Calculated properties

[r2SCAN] Sr3LaZr4AsO11 (P21): volume = 15.3 Å³/atom
[r2SCAN] Pt3CuAl (Cmcm), (151) surface: surface energy = 1.66 J/m2